Simulation summary

- Ru (0001), bare, reaction [C3H7O]* + HfCl4 → Cl* + [C3H7O]HfCl3* at a full inhibitor layer of isopropanol (bound by iPrOH → C3H7O* + ½ H2; 3.8 per nm²), less one molecule per cell,, supercell area of 1.57 nm²: rev-vdW-DF2//r2SCAN+rVV10 (remark: not checked against measurements) reaction energy to the adsorbed products, relative to the separated reactants -2.74 eV
- CH2CO(a) → CHCO(a) + H(a) on the Co(0001) facet: RPBE//rev-vdW-DF2 (remark: not checked against measurements) ΔE_rxn (species adsorbed separately) -0.46 eV
- the reaction AlH2(CH3O)* → AlH2* + CH3O* on Al-terminated Al3Ta(110): r2SCAN+rVV10//rev-vdW-DF2 (remark: this method puts whole depositions too far uphill) ΔE_rxn (species adsorbed separately) 0.72 eV
- the reaction Al(N(CH3)2)(CH3)* → Al(N(CH3)2)* + CH3* on Mo(111): r2SCAN+rVV10//rev-vdW-DF2 (remark: this method puts whole depositions too far uphill) ΔE_rxn (species adsorbed separately) -0.08 eV
- amorphous Al2O3 film surface with an areal OH density of 7.2/nm², reaction O-H* + Si(nPr)Cl3 → O-Si(nPr)Cl2* + HCl (Si(nPr)Cl3 = trichloro(propyl)silane), supercell area of 1.11 nm²: ωB97M-V//r2SCAN+rVV10 (remark: not checked against measurements; one patch of a glass that a learned potential made; other bonds change too; the slab has a lower form) reaction energy to the adsorbed products, relative to the separated reactants -1.53 eV, ΔE, separated reactants → separated products -1.11 eV, energy required to desorb the gaseous product 0.41 eV
- otherwise clean Si(001)-2×1, with one Ge atom in the nearest like top site that isn't bonded to the site, reaction SiH2Cl* → SiH2* + Cl* (decomposition of an adsorbed fragment; the group's Cl moves to a surface Si atom that is three or more bonds from its site, and its Si atom bonds to a surface Si atom that is two bonds from its site) at the two atoms of one dimer (Si-SiH2Cl and Si-Cl), 2.36 nm² cell: RPBE//r2SCAN+rVV10 (remark: not checked against measurements; the path was followed in a higher electronic state) reaction energy -0.32 eV
- otherwise bare Si(001)-(2×1) strained +3.0% in plane, reaction SiH2Cl* → SiHCl* + H* (decomposition of an adsorbed fragment; the group's H moves to a surface Si atom that is three or more bonds from its site, and its Si atom bonds to a surface Si atom that is two bonds from its site) at the two atoms of one dimer (Si-SiH2Cl and Si-Cl), surface supercell of 2.51 nm²: r2SCAN+rVV10 (remark: not checked against measurements; a bare dimer is flat rather than buckled in some state; on this stretched face a flat dimer may be lower) reaction energy -0.93 eV, best-site reaction energy to the product, among the sites sampled -1.00 eV
- α-cristobalite SiO2(101) with 4.9 single silanols per nm², reaction O-Hf(NEtMe)3* + HCOOH → O-Hf(NEtMe)2(O2CH)* + HNEtMe (co-reactant's ligand exchange; following O-H* + Hf(NEtMe)4 → O-Hf(NEtMe)3* + HNEtMe; the grafted Hf is bonded to one O and one OH of the surface), 1.63 nm² cell: ωB97M-V//r2SCAN+rVV10 (remark: not checked against measurements; other bonds change too) energy of reaction between isolated reactants and isolated products -2.01 eV, reaction energy from separated reactants to adsorbed products, before desorption -1.80 eV
- reaction CH3NCH* → CH3N* + CH* on Si/Ti-terminated C54-TiSi2(131) (axes a < b < c): r2SCAN+rVV10//rev-vdW-DF2 (remark: not checked against measurements) ΔE_rxn (species adsorbed separately) -1.05 eV
- the reaction Ti(NH2)Br3* → Ti(NH2)Br2* + Br* on N/Ti-terminated TiN(100): r2SCAN+rVV10//rev-vdW-DF2 (remark: this method puts whole depositions too far uphill) ΔE_rxn (species adsorbed separately) 0.93 eV
- decomposition of adsorbed CCHC to adsorbed CCC and adsorbed H on silicon-terminated TiSi(210) (indexed with b < c < a): RPBE//rev-vdW-DF2 (remark: not checked against measurements) ΔE_rxn (species adsorbed separately) 0.65 eV
- a-Si2N2O with NH2, OH and NH surface densities of 1.7, 3.4 and 3.4 nm⁻², reaction O-H* + Si2H6 → O-SiH3* + SiH4, supercell area of 1.18 nm²: r2SCAN+rVV10 (remark: not checked against measurements; its edge-sharing tetrahedra may be unusually reactive; one patch of a glass that a learned potential made; the slab has a lower form) reaction energy to the adsorbed products, relative to the separated reactants -1.26 eV, ΔE, separated reactants → separated products -1.03 eV, energy required to desorb the gaseous product 0.24 eV
- the reaction Ir(CH2CHCHCH2)(Cp)* → Ir(Cp)* + CH2CHCHCH2* on Ir(211): rev-vdW-DF2 (remark: this method puts whole depositions too far uphill) ΔE_rxn (species adsorbed separately) -1.85 eV
- surface reaction CHNH2* → CNH2* + H* on the Si-terminated PtSi(011) surface (axes b < a < c): optB88-vdW//rev-vdW-DF2 (remark: not checked against measurements; the surface itself rearranges) ΔE_rxn (species adsorbed separately) 0.38 eV
- surface reaction CH2CHCCH(a) → CHCHCCH(a) + H(a) on the Si termination of hexagonal MoSi2(10-11): RPBE//rev-vdW-DF2 (remark: not checked against measurements) ΔE_rxn (species adsorbed separately) 0.26 eV
- hydrogenated amorphous silicon carbonitride (SiCN:H) with 39% H (modelled as Si36N22C28H54), reaction Si-H + HF → Si-F + H2 of one molecule with one Si-H bond, at one 1.49 Å bond picked as typical, with the attacked Si bonded to 1 H and 3 C, and the leaving H to 1 Si: r2SCAN+rVV10 (remark: this method missed its lab check on reaction energies; the glass is a bond-switching model) reaction energy (relative to the gas-phase molecule and pristine glass, by-product in the gas phase, negative if exothermic) -1.51 eV
- amorphous HfO2 with 6.7 OH per nm², reaction [C4H10O3P]H* + HfCl4 → [C4H10O3P]HfCl3* + HCl at a full inhibitor layer of butylphosphonic acid (bound by BuPO3H2 + OH* → PC4H10O3* + H2O; 3.3 per nm²), 1.19 nm² cell: rev-vdW-DF2//r2SCAN+rVV10 (remark: not checked against measurements; one patch of a glass that a learned potential made) reaction energy to the adsorbed products, relative to the separated reactants -0.45 eV
- hydroxylated monoclinic ZrO2(-111) with 4.5 bridging OH nm⁻², reaction C4H10O3P* + H2 → BuPO3H2 + H* at a full inhibitor layer of butylphosphonic acid (bound by BuPO3H2 + OH* → PC4H10O3* + H2O; 4.5 per nm²), supercell area of 1.33 nm²: r2SCAN+rVV10 (remark: this method missed its lab check on layers' densities and losses; other bonds change too; the reference surface relaxed to a lower form) reaction energy to the adsorbed products, relative to the separated reactants 2.71 eV, ΔE, separated reactants → separated products 3.40 eV, energy required to desorb the gaseous product 0.69 eV
- the reaction Al(N(CH3)2)(dmap)* → Al(dmap)* + N(CH3)2* on Al-terminated θ-CuAl2(001), dmap: 1-dimethylamino-2-propoxide: RPBE//rev-vdW-DF2 (remark: this method puts whole depositions too far uphill) ΔE_rxn (species adsorbed separately) 0.04 eV
- clean (010) facet of β-Ga2O3, ligand transfer O* + Hhfac → O-H* + hfac*, which hands hfac to a top Ga atom (originally bonded to 3 O), cell area 1.37 nm²: RPBE//r2SCAN+rVV10 (remark: not checked against measurements; the surface is metastable, as it has a lower form) energy of reaction, separated reactants to product -1.42 eV, reaction energy (from the separated reactants to the product, in the surface's lowest form found) -1.09 eV
- the reaction AlH2(Me-amd)* → AlH(Me-amd)* + H* on Rh(111), Me-amd: N,N'-dimethylacetamidinate: RPBE//rev-vdW-DF2 (remark: this method puts whole depositions too far uphill; a bond is so stretched that an adsorbate may be little more than its pieces) ΔE_rxn (species adsorbed separately) -0.06 eV
- otherwise uncovered (11-20) surface of GaN, reaction C2H5* + H* → C2H6(g) (recombinative desorption) at two bonded surface atoms (Ga-C2H5 and N-H), surface supercell of 1.14 nm²: rev-vdW-DF2//r2SCAN+rVV10 (remark: not checked against measurements) reaction energy to the separated products 0.81 eV, energy of reaction to the adsorbed products (desorption not included) 0.52 eV, energy of desorption of the gaseous product 0.29 eV
- W (110), bare, reaction Mo(CO)6 → Mo(CO)5* + CO* at a full inhibitor layer of benzaldehyde (bound by benzaldehyde → C7H5O* + ½ H2; 2.0 per nm²), less one molecule per cell,, supercell area of 1.48 nm²: r2SCAN+rVV10 (remark: not checked against measurements) reaction energy to the adsorbed products, relative to the separated reactants -6.12 eV
- Co(tmeda)Cl2 + AlH2 → Co(tmeda)Cl + AlH2Cl with each species adsorbed on Al/Co-terminated CoAl(110), tmeda: tetramethylethylenediamine: optB88-vdW//rev-vdW-DF2 (remark: this method puts whole depositions too far uphill) ΔE_rxn (species adsorbed separately) -1.41 eV
- CH2C* dissociation to CHC* + H* on the (110) face of the γ phase of TiAl, Al-terminated: rev-vdW-DF2 (remark: not checked against measurements) ΔE_rxn (species adsorbed separately) -0.52 eV
- a-Si3N4 with an areal density of 4.3 per nm² for NH2 and 4.3 per nm² for NH, reaction [C2H3O2]* + HfCpCl3 → Cl* + [C2H3O2]Hf(C5H5)Cl2 (HfCpCl3 = trichloro(cyclopentadienyl)hafnium) at a full inhibitor layer of acetic acid (bound by AcOH + NH2* → C2H3O2* + NH3; 4.3 per nm²), supercell area of 1.16 nm²: optB88-vdW//r2SCAN+rVV10 (remark: not checked against measurements; its edge-sharing tetrahedra may be unusually reactive; one patch of a glass that a learned potential made; the slab has a lower form) ΔE, separated reactants → separated products 0.29 eV
- LaF3(0001), ligand transfer F* + SiCl4 → Cl* + SiFCl3, which hands Cl to a top La atom (originally bonded to 9 F; already with 2 Cl in place of as many F), 1.33 nm² cell: rev-vdW-DF2//r2SCAN+rVV10 (remark: not checked against measurements; other bonds change too) E_rxn, isolated reactants to isolated products -0.49 eV, reaction energy from the separated reactants to the adsorbed products, before desorption -1.00 eV, ΔE_des of the gaseous product 0.52 eV
- abstraction of one CH3CH(CH2)CH3 ligand from Al(CH3CH(CH2)CH3)3Cl* by RhCl2* to yield Al(CH3CH(CH2)CH3)2Cl* and Rh(CH3CH(CH2)CH3)Cl2* on Al/Rh-terminated RhAl(110): optB88-vdW//rev-vdW-DF2 (remark: this method puts whole depositions too far uphill; an adsorbate has partly split) ΔE_rxn (species adsorbed separately) -0.74 eV
- the reaction Mo(NH3)Cl* → Mo(HCl)(NH2)* on Mo/N-terminated β-Mo2N(001): RPBE//rev-vdW-DF2 (remark: this method puts whole depositions too far uphill) ΔE_rxn (species adsorbed separately) 1.63 eV
- conversion of adsorbed AlI2 and adsorbed NiCl2 into adsorbed AlClI2 and adsorbed NiCl on Al/Ni-terminated NiAl(110): RPBE//rev-vdW-DF2 (remark: this method puts whole depositions too far uphill; a pose with a barely broken bond is lower) ΔE_rxn (species adsorbed separately) -0.03 eV
- Ge(001)-2×1 with H termination outside the reaction site and one P substituted for the first atom's dimer partner, reaction Cl* + H* → HCl(g) (recombinative desorption) at neighbouring atoms of two dimers in one row (Ge-Cl and Ge-H), P not H-terminated, 2.56 nm² slab cell: HSE06-D3(BJ)//r2SCAN+rVV10 (remark: not checked against measurements) reaction energy to the separated products 2.24 eV, energy of reaction to the adsorbed products (desorption not included) 1.83 eV, energy of desorption of the gaseous product 0.41 eV
- Ta(NH)Br4_ads → Ta(HBr)NBr3_ads on TaN(10-11) (ε phase, N surface termination): r2SCAN+rVV10//rev-vdW-DF2 (remark: this method puts whole depositions too far uphill) ΔE_rxn (species adsorbed separately) 1.59 eV